Simulation summary

An O atom (bonded to 3 In and 1 Zn; 2.78 Å from the defect) (the lower in shift of 2 such) at an O vacancy (charge 0; the missing O was bonded to 3 In; nearest metals In at 1.5 Å, In at 1.9 Å, In at 2.7 Å, In at 2.8 Å and Zn at 2.9 Å) in indium zinc oxide (amorphous, 5 In per 1 Zn) was studied in r2SCAN meta-GGA (remark: not checked against measurements; a learned potential made the glass; with the core hole its sign may differ), where its initial-state chemical shift of the O 1s binding energy from its mean in the defect-free film equals 0.08 eV and its initial-state O 1s core-level binding energy shift relative to the same atom in the defect-free structure equals 0.30 eV.
An In atom (with a share of the trapped electrons; neighbours O at 2.10, 2.12, 2.15 and 2.16 Å; nearest metal In at 2.80 Å; 2.28 Å from the defect) at an O vacancy (charge 0; the missing O was bonded to 3 In; nearest metals In at 1.7 Å, In at 2.3 Å, In at 2.5 Å, In at 3.0 Å and In at 3.2 Å) in indium zinc oxide (amorphous, 2 In per 1 Zn) was studied in LAK on r2SCAN geometries (remark: such values missed their lab check, which had only other elements; a learned potential made the glass; the structure isn't a minimum in HSE06; the sign means little, as η is near 1), where its C_Q(¹¹⁵In) equals -107 MHz and its quadrupolar asymmetry equals 0.88.
Within RPBE//rev-vdW-DF2, the reaction Ni(CH3CH(CH2)NC(CH3)NCH(CH3)CH3)(iPr-amd)* → Ni(iPr-amd)* + CH3CH(CH2)NC(CH3)NCH(CH3)CH3* on Ni/Si-terminated NiSi(010) (axes b < a < c) (iPr-amd: N,N'-diisopropylacetamidinate) (remark: the surface itself rearranges; may include a sideways shift of the top layer, which this method favours; no saddle, as the path falls straight to the products) is found to have an energy of the highest point on the proposed path relative to the adsorbed reactant of 0.12 eV.
Within HSE06-D3(BJ)//r2SCAN+rVV10, the reaction O-H* + InMe3 → O-InMe2* + CH4 (first ligand exchange) on hydroxylated hexagonal La2O3(0001) at a coverage of 10.0 OH per nm² (surface supercell of 1.20 nm²) (remark: not checked against measurements) is found to have a precursor-state adsorption energy before reaction (negative = bound) of -1.75 eV and a reaction energy for the lowest-energy site found, between separated reactants and separated products of -2.16 eV.
Within RPBE//rev-vdW-DF2, H transfer from adsorbed Si2H6 to the surface, leaving adsorbed SiH3SiH2, on Si-terminated C54-TiSi2(111) already bearing 1.7 C6H6 per square nanometer (A = 1.82 nm²) (remark: the clean surface's value is doubtful; the clean surface's cell may differ in width) is found to have a change in transition-state energy from the clean surface, with both energies relative to the gas of -0.04 eV.
Within r2SCAN+rVV10, the band of the symmetric C-H stretch of CH2 bonded to C and three Ru (one mode per cell) at the reacting site after the step ZnEt* → Zn* + Et* (earlier: ZnEt2 dissociates at its bond to Et) on uncovered (0001) face of ruthenium (simulation cell of 1.0 nm²) (remark: not checked against measurements; the product may have lower forms) is found to have an integrated IR absorption intensity per cell, polarised along the surface normal of 1.4 km/mol.
the elementary step Co(CH2CHCH2)(CO)3* → Co(CH2CHCH)(CO)3* + H* on CoSi(100) (Co/Si termination, N(CH3)2 precoverage 2.6 nm⁻²) (A = 1.56 nm²) was studied in harmonic transition-state theory on RPBE//rev-vdW-DF2 (remark: may be too fast, as any rise to the separated fragments isn't counted), where its log10(sr) at 300 °C, with sr the reactive sticking coefficient without blocking by the layer equals -14.2.
A Cl atom (in Cl4Mo; bonded to Mo, and to Ag of the surface; one of 3 alike) of the adsorbed product of the step MoCl5 → MoCl4* + Cl* on uncovered (111) face of silver (θ = 0.87 nm⁻²) was studied in PBEsol ΔSCF on r2SCAN+rVV10 geometries (remark: not checked against measurements; may be in another magnetic state; the product may have lower forms), where its Cl 2p3/2 BE shift (after adding the work function of the surface without adsorbates, reference: Cl attached to H in HCl vapor) equals -5.48 eV.
Within DD-PBE0 on HSE06 geometries, a Mn-on-B substitution (Mn_B) in c-BN (charge +2, spin 1, about Td symmetry, nucleus: Mn with 4 N at 1.73 Å, part of the defect and with the most spin) (remark: transition-metal guests' couplings missed their lab check; the orbital term is left out, and may be large) is found to have a ⁵⁵Mn Fermi contact parameter of -50.5 MHz and a ⁵⁵Mn anisotropic hyperfine coupling b (A∥ = a + 2b) of 0.00 MHz.
4H-SiC (P63mc) doped with 7.6×10²⁰ cm⁻³ Zn (1.56% of the Si sublattice) (ordered neutral h-site dopants, 4 C neighbors, undoped-host lattice (r2SCAN), site sym. 3m, w/o SOC) was studied in r2SCAN meta-GGA (remark: not checked against measurements; another form is close in energy, and other methods may prefer it), where its energy shift of the lowest minority-spin split CBM level relative to the undoped host equals 0.061 eV, its spectral weight of the lowest level of the split conduction band edge (minority spin) equals 88 %, its energy shift on doping of the second-lowest component of the split conduction band minimum in the minority-spin channel equals 0.247 eV and its spectral weight of the 2nd-lowest sublevel of the split CB edge for minority spin equals 10 %.
The vacancy–Ti complex (V_Mg–Ti_Mg) in MgO in Fm-3m, No. 225 (charge -1, spin 1/2, about Cs symmetry, nucleus: O with 5 Mg at 2.11 to 2.16 Å and 1 Ti at 2.14 Å, 2.14 Å from the atom with the most spin) was studied in HSE06 hybrid DFT, where its ¹⁷O A-tensor eigenvalue of smallest magnitude equals -0.18 MHz, its intermediate-magnitude principal value of the ¹⁷O hyperfine tensor equals 1.61 MHz, its principal component of A(¹⁷O) with the largest absolute value equals 2.22 MHz and its core spin-polarisation contribution to A_iso(¹⁷O) equals -0.34 MHz.
Within PBEsol ΔSCF on r2SCAN+rVV10 geometries, a surface Hf atom (bonded to 5 O, and to 2 F of the adsorbate; 1.1 Å below the adsorbate-free surface's top heavy atom) beside reacted NF3 (split into N (on O) and 3 × F (on Hf)) on bare monoclinic HfO2(001) (coverage 0.95 per nm²) (remark: its lab check passed, but had no case like this; the surface is metastable, as it has a lower form; its calibration, in a metal, may not carry over; other products may be lower; less sure for a transition metal in a compound) is found to have a BE(Hf 4f7/2) relative to E_vac of the surface prior to adsorption (single-line experimental calibration) of 22.18 eV.
wurtzite Al0.67Sc0.33N with Zn on 8.33% of the cation sites and O on 8.33% of the anion sites (stress-free, one quasi-random Al28Sc16Zn4N44O4 cell, uniform polarization reversal through the layered hexagonal structure) was studied in DFT-LDA (remark: the same calculation in r2SCAN+rVV10 missed its lab check; real films switch at far lower fields), where its intrinsic switching field from the maximum slope of the energy path, forward equals 8.6 MV/cm and its intrinsic coercive field for backward switching, from the steepest slope of the energy path equals 7.3 MV/cm.
Within DFT (PBEsol), randomly distributed substitutional In on Al sites in Al in Fm-3m, No. 225 (c = 25.0/100 per lattice site) (remark: a cell changed shape, which a film might not allow) is found to have a ρ_calc of 4.29 g/cm3 and a volume dilatation referred to a perfect lattice of as many sites (uncertain by no less than 0.5 percentage points) of 16.9 %.
an O vacancy near the interface of amorphous SiO2 on monolayer MoS2 (4.5 Å into the amorphous SiO2 from interface 1, total charge 0, reaction: Si-Si + H2O → Si-OH + H-Si) was studied in HSE06+D3(BJ) (remark: one path at one site in one model; may include a change elsewhere in the stack; the products have a lower arrangement; not checked against measurements), where its energy of the final state with respect to the neutral site plus free H2O equals -1.13 eV.
the reaction Al(N(CH3)2)2* + RuCl4* → Al(N(CH3)2)2Cl* + RuCl3* on Al/Ru-terminated RuAl(110) was studied in r2SCAN+rVV10//rev-vdW-DF2 (remark: this method puts whole depositions too far uphill; the slab's lower magnetic state isn't used), where its energy of reaction with all species adsorbed separately equals -0.16 eV.
HfO2 (polar orthorhombic Pca2₁) doped with Gd on 6.25% of the cation sublattice and charge-balanced by vacancies on 1.56% of O sites (-1% biaxial strain relative to the polar phase's (111) plane, lowest-energy orientation for this phase, one Hf30Gd2O63 SQS cell) was studied in HSE06 on r2SCAN+rVV10 geometries (remark: not checked against measurements), where its ΔE relative to the polar Pca2_1 film equals 0.0 meV per formula unit.
Within PBEsol on HSE06 geometries, the Mg–La complex (Mg_Hf–La_Hf) in HfZrO4 in Pc, No. 7 (polar orthorhombic phase, Hf and Zr in alternate (001) planes, charge 0, spin 1/2, about C1 symmetry, nucleus: O with 2 Zr at 2.03 to 2.04 Å and 1 La at 2.36 Å, 2.61 Å from the atom with the most spin) (remark: a lower, rearranged state exists) is found to have a ¹⁷O Fermi contact term of -5.00 MHz, a ¹⁷O dipolar hyperfine coupling T (A∥ = a_iso + 2T) of -7.58 MHz, a ¹⁷O quadrupole coupling constant of 0.81 MHz and a local spin population from Voronoi analysis of 0.047 electrons.
A Nb-on-Mg substitution (Nb_Mg) in MgZnO2 in Pmc21, No. 26 (ordered alloy) was studied in DD-RSH-CAM, where its shortest Nb–O separation, defect charge +3 equals 1.83 Å, its displacement of Nb from the lattice site in charge state +3 equals 0.05 Å, its shortest Nb–O separation, defect charge +2 equals 1.90 Å, its displacement of Nb from the lattice site in charge state +2 equals 0.19 Å, its shortest Nb–O separation, defect charge +1 equals 2.01 Å and its displacement of Nb from the lattice site in charge state +1 equals 0.25 Å.
a w-Al0.67Sc0.33N(0001) capacitor (Mo(110) electrodes, shorted, V = 0) (8 cation planes thick, ordered alloy with zigzag chains of the rarer cation, bcc Mo strained to fit the film, single domain, with Ga in place of all the outermost cations at its top interface, at the bottom electrode) was studied in LDA on r2SCAN+rVV10 geometries (remark: the same calculation in r2SCAN+rVV10 missed its lab check; an interface reacted; includes any change in the interface's bonding), where its ΔΦB for electrons (P away from electrode − P toward electrode) equals -0.50 eV.
Within DFT-LDA, antipolar o-Hf0.5Zr0.5O2 (Pbca) with 12.5% Ga cation substitution compensated by 3.12% vacancies on the O sublattice (0% biaxial strain relative to the polar phase's (001) plane, lowest-energy orientation for this phase, one Hf14Zr14Ga4O62 SQS cell) (remark: not checked against measurements) is found to have a smallest pseudocubic lattice constant of 4.975 Å, an intermediate pseudocubic lattice parameter of 4.978 Å and a longest pseudocubic lattice parameter of 5.192 Å.
A Cr-on-Ge substitution (Cr_Ge) in rutile GeO2 (charge -1, spin 3/2, about D2h symmetry, nucleus: Ge with 6 O at 1.84 to 1.92 Å, 2.86 Å from the atom with the most spin, mean of 2 alike) was studied in HSE06 hybrid DFT, where its CQ(⁷³Ge) equals -24.5 MHz, its η_EFG equals 0.47, its local spin population from Voronoi analysis equals 0.006 electrons, its atomic s spin population ρs (PAW sphere) equals 0.006 electrons and its atomic p spin population ρp (PAW sphere) equals 0.002 electrons.
Within LAK on r2SCAN geometries, ZnSe (F-43m) with a substitutional phosphorus concentration of 1.4×10²¹ cm⁻³ (6.25% of the selenium sublattice) (without spin-orbit coupling, periodic arrangement of neutral dopant atoms, undoped bulk r2SCAN cell dimensions) (remark: not checked against measurements) is found to have a valence band maximum relative to the Fermi level of 0.175 eV and a Fermi level position below the conduction band minimum of 2.446 eV.
Within CCSD(T)//ωB97X-D3(BJ), the gas-phase formation of W(OH)4Br and HBr from W(OH)3Br2 and H2O by protonolysis (remark: the same calculation in ωB97M-V missed its lab check on transition metals' reaction enthalpies; strong spin-orbit coupling is left out) is found to have an enthalpy change from reactants to products at 298 K of 15.3 kJ mol⁻¹.
A Sb atom (in C6H18Cl2GeSbSi2; bonded to Ge and 2 Si) of the adsorbed product of the step O-GeCl3* + Sb(SiMe3)3 → O-GeCl2(Sb(SiMe3)2)* + SiMe3Cl (earlier: GeCl4 binds at O-H and loses Cl as HCl) on low-cristobalite SiO2 (101) facet terminated by single silanols at 4.9/nm² (θ = 0.61 nm⁻²) was studied in HSE06 ΔSCF on r2SCAN+rVV10 geometries (remark: not checked against measurements; the product may have lower forms; less sure, as electrons probably drifted into a level that the hole pulls down), where its core-level Sb 3d5/2 binding-energy shift (relative to Sb bonded to 3 Si in gaseous Sb(SiMe3)3) equals 0.96 eV.
A Ga atom (bonded to 5 O; 3.85 Å from the defect) at an O vacancy with one H 2.6 Å away (charge -1; as H on metal; the missing O was bonded to 2 In and 2 Zn; the metals nearest to the vacant site are In at 1.6 Å, In at 2.0 Å, Zn at 2.2 Å, Zn at 2.3 Å and Ga at 3.4 Å) in low-density a-InGaZnO4 (ρ = 5.24 g/cm³) was studied in r2SCAN meta-GGA (remark: such values missed their lab check; a learned potential made the glass; metals trap two of the electrons, and in HSE06 such forms are almost never as stable as charge +1), where its C_Q (e²qQ/h) of ⁷¹Ga equals -16.8 MHz and its quadrupolar asymmetry equals 0.63.
B on Ga's site next to a vacancy of As in zinc-blende GaAs in F-43m (charge 0, spin 1/2, about Cs symmetry, nucleus: Ga with 3 As at 2.50 to 2.62 Å and 1 Ga at 2.86 Å, 4.15 Å from the atom with the most spin, mean of 2 alike) was studied in HSE06 hybrid DFT (remark: this charge is never the stable one), where its local spin population from Voronoi analysis equals 0.011 electrons, its atomic s spin population ρs (PAW sphere) equals 0.003 electrons, its atomic p spin population ρp (PAW sphere) equals 0.001 electrons and its d-projected spin magnetization within the atom's PAW sphere equals 0.002 electrons.
Within HSE06 hybrid DFT, an Al-on-Sc substitution (Al_Sc) in cubic Sc2O3 (on Sc bonded to 6 O at 2.12 Å on average, magnetization 1 μB per cell at charge +1 and 0 μB per cell at charge 0, not the lowest-energy form at charge 0) (remark: such energies were too low in their lab check) is found to have a classical (Franck-Condon) emission energy for radiative electron capture at charge +1 of 3.58 eV and a vertical optical transition energy for hole ionization at q = +1 of 2.12 eV.
The C–Au complex (C_i–Au_Si) in diamond cubic Si in Fd-3m, No. 227 (μ_tot(q = +1) = 2 μB, μ_tot(q = 0) = 1 μB) was studied in HISS (remark: the same atoms are lower as another defect; the spin is unsure; from an extrapolated curve; such barriers missed their lab check, and real ones can be far lower), where its height of the crossing point above the initial-state minimum in the configuration coordinate diagram, hole capture at q = 0 equals 0.03 eV.
Within HSE06 hybrid DFT, the Si vacancy near the interface of a SiO2 layer on 4H-SiC(1-100) (1.0 Å into the 4H-SiC from interface 1, at a site bonded to 3 C + 1 O, Fermi level at the VBM of 4H-SiC, against Si) (remark: one site in one model; includes a wider rearrangement of the stack; its rebonding leaves an atom further out short of a bond; not converged with the cell's size; not checked against measurements) is found to have an E_f (q = -2) of 11.73 eV and an E_f (q = -3) of 15.51 eV.
The reaction Co* + 2 Cl* + 2 N2H4(g) → CoCl2(N2H4)2(g) at the added Co atom (originally bonded to 4 Cl) on CoCl2(10-14) with one added CoCl2 unit (cell area 1.49 nm²) was studied in HSE06-D3(BJ)//r2SCAN+rVV10 (remark: not checked against measurements; another spin state is close in energy), where its overall ΔE per removed atom equals -1.08 eV.
Within r2SCAN meta-GGA, a Mn-on-B substitution (Mn_B) in cubic BAs (μ_tot(q = +1) = 3 μB, μ_tot(q = 0) = 4 μB) (remark: may be a broken-symmetry spin state; such energies were too low in their lab check) is found to have a classical (Franck-Condon) emission energy for radiative electron capture at charge +1 of 1.27 eV and a vertical optical transition energy for hole ionization at q = +1 of 0.10 eV.